First-principles data

- Sc₂RuCu₂ in I4/mmm: r²SCAN Cu–Cu nearest-neighbor distance 2.56 Å, minimum scandium–ruthenium bond distance d_min 2.75 Å
- Rb₂NpPuO₆ in Fm-3m: r²SCAN+U minimum neptunium–oxygen bond distance d_min 2.08 Å, minimum plutonium–oxygen bond distance d_min 2.24 Å, minimum rubidium–oxygen bond distance d_min 3.06 Å
- Fe₄O₅F₃ in P1: r²SCAN+U minimum iron–oxygen bond distance d_min 1.82 Å, minimum iron–fluorine bond distance d_min 1.99 Å
- LiPuAg₂Sb₂ in P-3m1: r²SCAN minimum silver–antimony bond distance d_min 2.80 Å, minimum lithium–silver bond distance d_min 2.89 Å, minimum plutonium–antimony bond distance d_min 3.21 Å
- La₆Ga₅Al in Immm: r²SCAN minimum lanthanum–gallium bond distance d_min 3.25 Å, minimum lanthanum–aluminum bond distance d_min 3.29 Å
- Ti2AlSb3 in P-4m2: r²SCAN minimum aluminum–antimony bond distance d_min 2.70 Å, minimum titanium–antimony bond distance d_min 2.89 Å
- MnRuIrGa in F-43m: r²SCAN minimum manganese–iridium bond distance d_min 2.60 Å, minimum manganese–ruthenium bond distance d_min 2.60 Å, minimum ruthenium–gallium bond distance d_min 2.60 Å
- NiCu₄Zn₄ in I4/mmm: r²SCAN minimum nickel–zinc bond distance d_min 2.55 Å, Cu–Cu nearest-neighbor distance 2.56 Å
- GaSn₂Bi in P4/mmm: r²SCAN+rVV10 minimum gallium–bismuth bond distance d_min 3.28 Å, Sn–Sn nearest-neighbor distance 3.28 Å
- Lu₃Pd₂Ga₉ in Immm: r²SCAN Ga–Ga nearest-neighbor distance 2.47 Å, minimum palladium–gallium bond distance d_min 2.57 Å, minimum lutetium–palladium bond distance d_min 3.00 Å, minimum lutetium–gallium bond distance d_min 3.03 Å
- Mg₃₀CrTiO₃₂ in P4/mmm: r²SCAN+U minimum magnesium–oxygen bond distance d_min 1.99 Å, minimum chromium–oxygen bond distance d_min 2.10 Å, minimum titanium–oxygen bond distance d_min 2.17 Å
- Ni₇PtAs₂ in I4/mmm: r²SCAN minimum nickel–arsenic bond distance d_min 2.32 Å, minimum nickel–platinum bond distance d_min 2.57 Å
- La₂PdGa₈ in P4/mmm: r²SCAN minimum palladium–gallium bond distance d_min 2.60 Å, Ga–Ga nearest-neighbor distance 2.70 Å, minimum lanthanum–gallium bond distance d_min 3.10 Å
- YFeAl3 in Pnma: r²SCAN minimum iron–aluminum bond distance d_min 2.41 Å, minimum yttrium–iron bond distance d_min 3.00 Å
- Y₂Au₅Zn₃ in Cmc2₁: r²SCAN minimum gold–zinc bond distance d_min 2.55 Å, minimum yttrium–gold bond distance d_min 2.98 Å, minimum yttrium–zinc bond distance d_min 2.99 Å
- KZnCrCl₆ in P-31c: r²SCAN+U+rVV10 minimum chromium–chlorine bond distance d_min 2.36 Å, minimum zinc–chlorine bond distance d_min 2.45 Å, minimum potassium–chlorine bond distance d_min 3.07 Å
- Au₆Bi₅ in Cmmm: r²SCAN Au–Au nearest-neighbor distance 2.66 Å, minimum gold–bismuth bond distance d_min 2.90 Å
- Ni2Pd6Au3 in P-1: r²SCAN minimum nickel–palladium bond distance d_min 2.62 Å, minimum nickel–gold bond distance d_min 2.73 Å, minimum palladium–gold bond distance d_min 2.74 Å
- ZrZnAl in Imma: r²SCAN Zn–Zn nearest-neighbor distance 2.60 Å, minimum zinc–aluminum bond distance d_min 2.62 Å, minimum zirconium–aluminum bond distance d_min 3.06 Å
- FeRh₄Ga₅ in P4/mmm: r²SCAN minimum iron–gallium bond distance d_min 2.57 Å, minimum rhodium–gallium bond distance d_min 2.58 Å
- Sn3As2Se6 in P-3: r²SCAN+rVV10 minimum arsenic–selenium bond distance d_min 2.42 Å, minimum tin–selenium bond distance d_min 2.96 Å
- Ca₅Mg₆ in C2/m: r²SCAN Mg–Mg nearest-neighbor distance 3.06 Å, minimum calcium–magnesium bond distance d_min 3.27 Å
- Ca₃Zn₃Al in C2/m: r²SCAN minimum zinc–aluminum bond distance d_min 2.58 Å, Zn–Zn nearest-neighbor distance 2.58 Å, minimum calcium–zinc bond distance d_min 3.10 Å
- VCo₁₅Ni₄ in P4/mmm: r²SCAN Co–Co nearest-neighbor distance 2.46 Å, minimum cobalt–nickel bond distance d_min 2.47 Å, minimum vanadium–cobalt bond distance d_min 2.48 Å